First-principles data

At the PBE0-D3(BJ)//ωB97X-D3(BJ) level, the gas-phase oxidative addition Pt(CH$_3$)$_2$(cod) + N$_2$H$_4$ → Pt(CH$_3$)$_2$(NH$_2$)$_2$(cod) (cod: 1,5-cyclooctadiene) (remark: the same calculation in ωB97M-V missed its lab check on activation energies; spin-contaminated) shows an activation enthalpy at 298 K (from separated reactants, singlet path) of 263.0 kJ/mol.
According to ωB97M-V//ωB97X-D3(BJ), the vapor-phase conversion of HfCl₄ to Hf(CH₃N(CH₃)NH)Cl₃ by protonolysis with (CH₃)₂NNH₂ (byproduct HCl) (remark: this method missed its lab check on activation energies; the saddle lies below the separated products) has an activation enthalpy at 298 K (from separated reactants, singlet path) of 7.7 kJ/mol.
At the PW6B95-D3(BJ)//ωB97X-D3(BJ) level, Cu(iPr-amd) + O → Cu(CH$_3$CH(CH$_3$)NC(CH$_3$)NC(CH$_3$)CH$_3$) + OH (gas-phase abstraction) (iPr-amd: N,N'-diisopropylacetamidinate) (remark: the same calculation in ωB97M-V missed its lab check on activation energies; the saddle lies below the separated products) shows an activation enthalpy at 298 K (from separated reactants, triplet path) of -179.5 kJ/mol.
At the PW6B95-D3(BJ)//ωB97X-D3(BJ) level, the vapor-phase conversion of Rh(CH$_2$CHCH$_2$)(CO)$_2$ into RhH(CH$_2$CHCH$_2$)(CH$_3$O)(CO)$_2$ via CH$_3$OH oxidative addition (remark: the same calculation in ωB97M-V missed its lab check on activation energies) shows an activation enthalpy at 298 K (from separated reactants, singlet path) of 173.7 kJ/mol.
According to r2SCAN-D4//ωB97X-D3(BJ), the protonolysis reaction Al(CH$_3$)(NH$_2$)Cl(g) + NH$_3$(g) → Al(NH$_2$)$_2$Cl(g) + CH$_4$(g) (remark: the same calculation in ωB97M-V missed its lab check on activation energies) has an activation enthalpy at 298 K (from separated reactants, singlet path) of 14.9 kJ/mol.
According to ωB97M-V//ωB97X-D3(BJ), the protonolysis reaction BF(CH$_3$)$_2$(g) + HF(g) → BF$_2$CH$_3$(g) + CH$_4$(g) (remark: this method missed its lab check on activation energies) has an activation enthalpy at 298 K (from separated reactants, singlet path) of 86.7 kJ/mol.
According to r2SCAN-D4//ωB97X-D3(BJ), the gas-phase silylation Ru(C2H5)Cp(CO)2 + SiH2Cl2 → Ru(SiHCl2)Cp(CO)2 + C2H6 (remark: not checked against measurements; part of the path wasn't followed, so the barrier may be higher; a lower saddle may exist) has an activation enthalpy at 298 K (from separated reactants, singlet path) of 149.0 kJ/mol.
According to r2SCAN-D4//ωB97X-D3(BJ), the gas-phase protolysis MoOCl4 + CH3CH2OH → MoO(CH3CH2O)Cl3 + HCl (remark: the same calculation in ωB97M-V missed its lab check on activation energies) has an activation enthalpy at 298 K (from separated reactants, singlet path) of -15.2 kJ/mol.